DFT results

According to r²SCAN, Ag2CrGaO4 in C2/m, #12 has a largest local spin magnetic moment μ_spin of 2.549 μ_B.

At the PBEsol level, a neutral Sb-on-Mg antisite (site 2 of 5) in Mg15Sb in P-6m2 (48-atom cell) shows a near-Fermi-level density of states (DOS, window half-width ≈ 0.4 eV) of 0.425 states/eV per atom.

According to PET-OMat-S (machine-learned potential), CoAuSn6 in R-3, #148 has a compression modulus of 56 GPa.

According to HSE06, the (101) surface of WNi4 in I4/m (11.9 Å film) has a computed bandgap energy of 0.00 eV.

At the r²SCAN level, CdZn2SSe2 in I-4m2 shows an enthalpy of formation of -0.84 eV per atom.

According to GW (G0W0 from PBEsol), a neutral He interstitial in X2-Sc2SiO5 in C2/c (32-atom cell) has a computed largest energy gap near the Fermi level of 7.098 eV and a computed gap between the highest occupied and lowest unoccupied levels of 7.098 eV.

According to AM05, Al substituting for Fe in L12 FePd3 in Pm-3m (25% Al) has a near-Fermi-level density of states (DOS, window half-width ≈ 0.4 eV) of 0.864 states/eV per atom, a degree of spin polarisation around EF of -29.82 %, a cell spin magnetic moment of 12.67 μ_B and a largest local spin magnetic moment μ_spin of 3.292 μ_B.

At the MS0 level, a neutral niobium monovacancy (V_Nb) in TaNb2W5 in I4/mmm, #139 (supercell size: 32 atoms, reference: pure elements) (remark: doubtful: it includes the strain energy of another functional's geometry) shows a formation energy of 5.44 eV.